r²SCAN predicts that HfTaAl6 (I4mm) has a computed band gap Eg of 0.0 eV.